CoSi2 [Fm-3m], H trapped at a vacancy of Si, H next to 1 Si and 2 Co; r²SCAN (remark: rough, from a coarse k-mesh); relaxation volume: -4.4 Å3
4H-SiC, aluminum-oxygen pair (AlSi–OC), 4H polytype, charge 0, spin 1/2, on the hexagonal site of C and the quasi-cubic site of Si, about C1 symmetry, nucleus: Si with 3 C at 1.85 to 1.86 Å, with the most spin; DD-PBE0 on HSE06 geometries (remark: the isotropic part lacks core polarization); ²⁹Si isotropic hyperfine coupling constant: -329 MHz; axial component b of the ²⁹Si hyperfine tensor (A∥ = a + 2b): -61.6 MHz
bare Al(111), ordered monolayer of the phosphonic acid C11H25O3P (R-PO(OH)2 → RPO3H* + ½ H2, R = undecyl); optB88-vdW on rev-vdW-DF2 geometries (remark: not checked against measurements; a thicker slab binds a little more weakly; a small difference, which magnifies errors); energy change per molecule added on taking the packing density from 3.63 to 4.15 per nm² (negative if energy is released): -4.0 eV; energy change per molecule added on taking the packing density from 4.15 to 4.84 per nm² (negative if energy is released): -3.4 eV
clean (010) surface of β-Ga2O3, Cl atom (bonded to Ga of the surface; accepting an H bond from O) of reacted HCl (split into Cl (on Ga) and H (on O)), surface concentration Γ = 0.73 nm⁻²; r2SCAN ΔSCF on r2SCAN+rVV10 geometries (remark: not checked against measurements; the surface is metastable, as it has a lower form; other products may be lower); EB(Cl 2p3/2) − EB(Cl 2p3/2, Cl bonded to H in HCl gas): -2.78 eV; initial-state contribution to the Cl 2p3/2 core-level shift relative to Cl bonded to H in gas-phase HCl: -0.36 eV; screening contribution to the Cl 2p3/2 binding energy shift with respect to Cl bound to H in gaseous HCl: -2.42 eV